Computed values

[hybrid DFT (HSE06)] rutile SnO2 [P42/mnm], Tc on Sn's site, in its lowest form at each charge (remark: the supercell may bias an open shell's anisotropy; not checked against measurements): CTL (+1/0) referenced to the valence band edge, cell volume changed hydrostatically by -1.5% = 1.571 eV, CTL (+1/0) referenced to the valence band edge, cell volume changed hydrostatically by +1.5% = 1.490 eV, ε(+1/0) − E_VBM at -2% biaxial (001) strain = 1.627 eV, ε(+1/0) − E_VBM at +2% biaxial (001) strain = 1.478 eV, (+1/0) charge transition level above the VBM at -1% strain under uniaxial stress along [100] = 1.538 eV, (+1/0) charge transition level above the VBM at +1% strain under uniaxial stress along [100] = 1.522 eV